Computed values

- AlF3 (aluminum trifluoride), PKA on the F sublattice, α-AlF3, CN 2 (Al), 176-atom box at 0 K, [-0.58 -0.37 0.94 1] recoil 82° from the nearest neighbour bond, impact parameter 0.9 Å on the F atom 2.8 Å away along the path, one trajectory, PKA energy 18.8 eV: r2SCAN molecular dynamics distance of the primary knock-on atom (PKA) from its initial position at 340.91 fs 2.96 Å
- ordered In0.5Ga0.5As, PKA on the Ga sublattice, CuAu-type ordered zincblende, As_4 first-neighbour shell, 144 atoms, T = 0 K, direction about 3° from [100] and 51° to the closest bond, passing 1.9 Å from the As atom 4.5 Å ahead, one MD run with a 17.2 eV recoil: r2SCAN molecular dynamics distance of the primary knock-on atom (PKA) from its initial position at 6.22 fs 0.43 Å, distance of the primary knock-on atom (PKA) from its initial position at 7.89 fs 0.54 Å, distance of the primary knock-on atom (PKA) from its initial position at 11.29 fs 0.76 Å, distance of the primary knock-on atom (PKA) from its initial position at 18.45 fs 1.21 Å, distance of the primary knock-on atom (PKA) from its initial position at 26.06 fs 1.65 Å, distance of the primary knock-on atom (PKA) from its initial position at 39.85 fs 2.44 Å